| formula | space group | case | method | remark | result | experimental value |
|---|---|---|---|---|---|---|
| wurtzite GaAs | - | +3.6% strain applied along the [112̄0] axis | r2SCAN meta-GGA | - | energy relative to the unstrained cell 10.27 meV/atom; uniaxial stress, positive in tension 4.027 GPa | - |
| trigonal La₂YLuO₆ | #156 | (0001) biaxial strain, ε = -2% | DFT (PBEsol) | - | calculated band gap 3.35 eV | - |
| rutile TiO2 | P42/mnm | -1% uniaxial strain along [001] | rSCAN | - | calculated band gap 2.23 eV | unstrained TiO2 (rutile, P42/mnm): band gap = 3.03 eV (bulk) |
| monoclinic CoNi₂Cu | #10 | - | DFT (PBEsol) | - | shortest distance from Ni to its first shell of neighbours 2.442 Å; longest distance from Ni to its first shell of neighbours 2.481 Å | - |
| P-Cu₂WS₄ | - | (001) biaxial strain, ε = +3% | PBE+D3(BJ) | without LO-TO splitting | highest zone-center phonon 447 cm-1 | - |
| L10 NiFe | #123 | pressure: 3 GPa | PET-OMat-S (machine-learned potential) | - | lowest optical phonon at the zone centre (negative if imaginary) 210.2 cm⁻¹ | - |
| GeBi₂STe₃ | - | ultrathin sheet, +3% in-plane uniaxial strain perpendicular to the shortest lattice vector | DFT-LDA | doubtful: the k-points may have missed a band edge, or a crossing of bands | ionization potential 5.56 eV | - |
| cubic CoGe | #216 | - | LAK | - | density of states within about 0.2 eV of the Fermi level 0.545 states/eV per atom; mean Fermi velocity 5.431 10⁵ m/s | - |
| tetragonal perovskite PbTiO₃ | - | (001) biaxial strain, ε = +1.6% | HSE03 | - | calculated band gap 2.60 eV | - |
| tetragonal ordered Si₀.₅Ge₀.₂₅Sn₀.₂₅ | #115 | -1.6% strain applied along the [110] axis | DFT (PBE) | - | mean transverse strain 0.458 % | - |
| orthorhombic HfZr₂VN₄ | #25 | ferromagnetic | DFT-LDA | - | density of states within about 0.4 eV of the Fermi level 0.504 states/eV per atom; spin polarisation near the Fermi level 13.33 %; largest spin moment on one atom 0.622 μB | - |
| CoAgAl2 | P3m1 | on the lattice of CoCuAl2 | DFT (PBEsol) | - | mean distance to the nearest neighbour 2.500 Å; mean distance from the Ag site to its 12 nearest neighbours 2.708 Å | - |
| rhombohedral ordered Rb₀.₅Li₀.₅TaO₃ | #155 | - | DFT (PBEsol) | - | volume 12.4 Å³/atom | - |
| orthorhombic SrHgPCl | #25 | - | r2SCAN+D3(BJ)-ATM | doubtful | hole mass (harmonic mean over directions) 0.963 m_e | - |
| MnZnS2 | Cm | +1.5% biaxial strain in the (001) plane | DFT (PBE) | - | largest spin moment on one atom 4.173 μB | - |
| ScIn2GaN4 | P3m1 | +1.2% biaxial strain in the (0001) plane | GLLB-SC | - | hole mass (harmonic mean over directions) 0.464 m_e | - |